(2×1)-reconstructed Si0.5Ge0.5(100) surface with each dimer atom terminated by one chlorine atom, etch step (*Ge)SiCl3 + *Ge-Cl → *Ge-*Ge + SiCl4(g), where the two that stay were already bonded before the step (SiCl4 leaving, with a neighbour's Cl; once the site has reacted with 2 HCl), at the Si that starts bonded to Cl at 2.03, Cl at 2.03, Cl at 2.04 and Ge at 2.43 Å, whose 2.43 Å bond breaks, 1.22 nm² cell
functional: r²SCAN+rVV10
remark: this method missed its lab check on barriers; includes the strain of a crowded layer; one random arrangement of the alloy
E_a: 1.16 eV

amorphous In-Ga-Zn-O (In:Ga:Zn = 3:1:2), O atom (bonded to 2 In and 1 Ga; 2.89 Å from the defect) at an O vacancy (charge +2; the missing O was bonded to 3 In and 1 Ga; nearest metals Ga at 2.2 Å, In at 2.3 Å, In at 2.4 Å, In at 2.5 Å and Zn at 3.2 Å)
functional: r2SCAN meta-GGA
remark: not checked against measurements; a learned potential made the glass; without the cell's charged background, about 0.2 eV higher per unit of positive charge; with the core hole its sign may differ
O 1s binding energy shift in the initial-state approximation, relative to the O mean in the pristine film: 0.46 eV
initial-state contribution to the O 1s binding energy shift, referenced to the same atom with no defect present: 0.35 eV

m-ZrO2, point defect S_O, on the O site with 3 Zr neighbours at a mean 2.09 Å, net spin 1 μB at charge +1 and 0 μB at charge 0
functional: DD-r²SCAN + one-dimensional multiphonon theory with HSE06 coupling
remark: it has rearranged away from the named sites; one charge is never the lowest (negative U); the host also self-traps holes; depends on where the coupling is taken; such values missed their lab check badly, and real capture can be far faster
hole-capture cross section of the 0 charge state at 300 K, direct multiphonon process: 1.1e-17 cm²

otherwise hydrogen-covered silicon (110) face, band of the Si-H stretch of SiH bonded to three Si (2 modes per cell) at the reacting site before the step Cl* + H* → HCl(g) (at two bonded surface atoms (Si-Cl and Ge-H)), 1.3 nm² cell
functional: DFT (PBEsol)
remark: not checked against measurements; rough, from few k-points
absolute IR intensity A per cell (E ∥ surface, both directions summed): 64 km/mol

B3-type GaN with cation-site occupancies of 4.17% Mg and 4.17% Hf, stress-free, one quasi-random Ga44Mg2Hf2N48 cell
functional: DFT (PBEsol)
remark: not checked against measurements
a-axis lattice parameter: 4.525 Å

GeSi3 [P-4m2], Ag on Ge's site, an ordered alloy
functional: DD-RSH-CAM
remark: this method missed its lab check
most positive stable charge: 1 e
lowest value of q among the stable charge states: -1 e

Si + Ta system (two neutral atoms in free space), lowest electronic state found, relative to the separate atoms
functional: scalar-relativistic r²SCAN
remark: not checked against measurements
potential energy of interaction with the atoms 0.25 Å apart: 9582.3 eV
potential energy of interaction with the atoms 0.3 Å apart: 6079.2 eV
potential energy of interaction with the atoms 0.35 Å apart: 4060.3 eV
potential energy of interaction with the atoms 0.4 Å apart: 2822.8 eV
potential energy of interaction with the atoms 0.45 Å apart: 2011.3 eV
potential energy of interaction with the atoms 0.5 Å apart: 1452.8 eV

the reaction SiF3CH3* → SiF2CH3* + F* on Si-terminated hexagonal MoSi2(10-11)
functional: rev-vdW-DF2
Si-F separation at the saddle point for the dissociating bond: 1.85 Å
imaginary frequency of the transition state (magnitude, rigid slab): 140 cm⁻¹
net atomic Bader charges summed over the adsorbate in the transition state: -0.36 e
ΔZPE‡ (forward): -0.03 eV

gaseous ZnCl(dmae), dmae: 2-dimethylaminoethoxo
functional: PBE0-D3(BJ)
dipole moment: 5.52 D
highest occupied molecular orbital (HOMO) energy: -7.10 eV
calculated HOMO/LUMO gap, ΔE_H-L: 6.56 eV
ZPE correction to the electronic energy: 383.9 kJ mol⁻¹
S° at T = 298 K: 418 J/(mol K)
ω of the strongest IR band (harmonic): 1144 cm⁻¹

Ar + Br system (two neutral atoms in free space), lowest electronic state found, relative to the separate atoms
functional: scalar-relativistic r²SCAN
remark: not checked against measurements
potential energy of interaction with the atoms 1.8 Å apart: 6.673 eV
potential energy of interaction with the atoms 2 Å apart: 3.241 eV
potential energy of interaction with the atoms 2.2 Å apart: 1.500 eV
potential energy of interaction with the atoms 2.4 Å apart: 0.649 eV
potential energy of interaction with the atoms 2.6 Å apart: 0.251 eV
potential energy of interaction with the atoms 2.8 Å apart: 0.073 eV

reaction of adsorbed Si2H6 with adsorbed Cl to give adsorbed SiH3SiH2 and adsorbed HCl on Rh(111) pre-covered with 4.0 Cl atoms per nm², 1.01 nm² cell
functional: rev-vdW-DF2
remark: this method missed its lab check on clean surfaces' barriers; it may split as it lands; the path may rise further; only an estimate, as no saddle converged; further bonds break past the saddle; the top lies below the separated reactants or products
E_a relative to separately adsorbed reactants: -0.03 eV

AlMe2Cl adsorbed on GaN(0001), with three Cl for every four top Ga atoms, coverage 0.95 per nm², intact
functional: r²SCAN+rVV10
remark: the slab has an unscreened polarization field; at best metastable, as a reacted form is lower in r2SCAN+rVV10; a bond of the surface opens
total Bader charge summed over the adsorbate atoms, net of nuclear charge: 0.35 e
VL shift upon adsorption: 0.07 eV

C [Fd-3m], point defect Co_C, in its lowest form at each charge
functional: HSE06 hybrid DFT
ΔE_f (q = 0) at a hydrostatic volume change ΔV/V_0 = -1.5%: 344 meV
ΔE_f (q = 0) at a hydrostatic volume change ΔV/V_0 = +1.5%: -336 meV
formation energy shift for q = 0 under -2% in-plane biaxial strain on (001), energetically preferred orientation: 652 meV
formation energy shift for q = 0 under +2% in-plane biaxial strain on (001), energetically preferred orientation: -914 meV
E_form(ε = -1%) − E_form(ε = 0), uniaxial σ ∥ [110], q = 0, lowest-energy orientation: 149 meV
E_form(ε = +1%) − E_form(ε = 0), uniaxial σ ∥ [110], q = 0, lowest-energy orientation: -304 meV

gaseous Mo(O)H, name: hydridooxomolybdenum
functional: r²SCAN-D4//ωB97X-D3(BJ)
remark: not checked against measurements
VIE: 8.19 eV
adiabatic IP: 8.02 eV
VEA: 0.99 eV

amorphous In-Ga-Zn-O (In:Ga:Zn = 10:1:1), In atom (bonded to 6 O; 2.24 Å from the defect) at an O vacancy (charge +2; the missing O was bonded to 3 In and 1 Zn; nearest metals Zn at 2.1 Å, In at 2.2 Å, In at 2.3 Å, In at 2.3 Å and Ga at 3.4 Å)
functional: r2SCAN meta-GGA
remark: such values missed their lab check, which had only other elements; a learned potential made the glass
QCC C_Q for In-115: 226 MHz
EFG asymmetry parameter η: 0.42

amorphous In-Ga-Zn-O (In:Ga:Zn = 4:1:1), H atom (neighbours In at 1.78 Å (which has 5 O); nearest O at 2.70 and 2.72 Å) at an O vacancy holding one H (charge 0; as H on metal; the missing O was bonded to 2 In, 1 Ga and 1 Zn; nearest metals Zn at 2.0 Å, In at 2.3 Å, In at 2.3 Å, Ga at 2.3 Å and Ga at 3.3 Å)
functional: LAK on r²SCAN geometries
remark: not checked against measurements; a learned potential made the glass; it may ionize in a larger cell; this form is never the stable one in HSE06
¹H a_iso: 21.7 MHz
¹H HFCC (smallest-magnitude principal component): 20.8 MHz
intermediate-magnitude principal value of the ¹H hyperfine tensor: 21.1 MHz
¹H A-tensor principal value (largest by absolute value): 23.3 MHz

OH-terminated MgO(111) with a bridging OH density of 13.1 nm⁻², surface Mg atom (bonded to 5 O, and to N of the adsorbate; 1.1 Å below the adsorbate-free surface's top heavy atom; one of 3 alike) beside the adsorbed product of the step OH* + aniline → NHPh* + H2O, coverage 1.09 per nm²
functional: PBEsol ΔSCF on r²SCAN+rVV10 geometries
remark: the product may have lower forms
Mg 2p3/2 core-level shift with respect to the substrate line: 0.10 eV

gas-phase reaction SiMe3(NEtMe) → SiHMe3 + MeN=CHMe
functional: r²SCAN-D4//PBE0-D3(BJ)
remark: not checked against measurements
enthalpy change of the reaction at 298 K: 124.8 kJ mol⁻¹

Hf0.5Zr0.5O2:Ca (3.12 cat%) in the monoclinic P21/c phase with compensating V_O on 1.56% of sites, clamped to the polar phase's (111) plane at +3% biaxial strain, in its own lowest orientation, one quasi-random Zr16Hf15CaO63 cell
functional: r2SCAN meta-GGA
remark: not checked against measurements
⟨ε^S⟩, static relative permittivity: 20.1
clamped out-of-plane static dielectric constant, long axis tilted ~55° and 2-fold axis ~55° from the film normal, the normal lying within the obtuse angle: 20.6
average ion-clamped dielectric constant ε_∞: 4.76
smallest principal value of ε_r^S (static): 16.4
ε_2^S (static, ε_1^S ≤ ε_2^S ≤ ε_3^S, principal values): 21.1
largest principal static dielectric constant at fixed strain: 22.8

gas-phase reaction Nb(NEtMe)5 → Nb(NHMe)(NEtMe)4 + C2H4
functional: transition-state theory on r²SCAN-D4//PBE0-D3(BJ)
remark: not checked against measurements
log10 of the high-pressure-limit rate constant in s⁻¹ at 200 °C: -17.0
log10 of the high-pressure-limit rate constant in s⁻¹ at 300 °C: -11.6
log10 of the high-pressure-limit rate constant in s⁻¹ at 400 °C: -7.8

non-crystalline RuO2 skin on Ru(0001) carrying 3.8 OH groups per nm² (native oxide of ruthenium, modelled), HfCl4 adsorbed on a full inhibitor layer of acetylacetone (enol) (bound by Hacac + OH* → C5H7O2* + H2O; 2.5 per nm²), less one molecule per cell,, 1.57 nm² cell, gas at 10 Pa
functional: transition-state theory on optB88-vdW//r²SCAN+rVV10
remark: not checked against measurements; its electronic state is in doubt; one patch of a glass that a learned potential made; with estimated vibrations
log10 of the equilibrium fractional coverage by the intact molecule at 250 °C, ignoring reactions: 0.0

the gas-phase ligand exchange Ni(tmeda)Cl2 + BH3 → NiH(tmeda)Cl + BH2Cl, tmeda: tetramethylethylenediamine
functional: collision-limit rate theory on ωB97M-V//ωB97X-D3(BJ)
remark: not checked against measurements; no saddle was found, and the real rate may be far lower; a ground state's spin is unsure
log10 of an upper limit on the rate constant (cm³ molecule⁻¹ s⁻¹) at 100 °C in the high-pressure limit: -18.0
log10 of an upper limit on the rate constant (cm³ molecule⁻¹ s⁻¹) at 200 °C in the high-pressure limit: -15.8
log10 of an upper limit on the rate constant (cm³ molecule⁻¹ s⁻¹) at 300 °C in the high-pressure limit: -14.5
log10 of an upper limit on the rate constant (cm³ molecule⁻¹ s⁻¹) at 400 °C in the high-pressure limit: -13.5

acetylacetone dissociation (Hacac* → acac* + H*) on Pt(111), Hacac: acetylacetone (enol), acac: acetylacetonate
functional: rev-vdW-DF2
remark: this method missed its lab check
E_a from the adsorbed reactant: 0.65 eV
apparent activation energy relative to the gas-phase reactant: -0.57 eV

Ge (Fd-3m) with Bi on 1.85% of the Ge sites (8.1×10²⁰ cm⁻³), periodic array of neutral dopants, at the undoped r2SCAN lattice, site symmetry -43m
functional: r2SCAN meta-GGA
remark: not checked against measurements
interatomic distance from Bi averaged over its first nearest neighbors (1NN): 2.681 Å
Bi offset from the regular lattice position: 0.00 Å
average nearest-neighbor distance of the replaced atom in the undoped crystal: 2.458 Å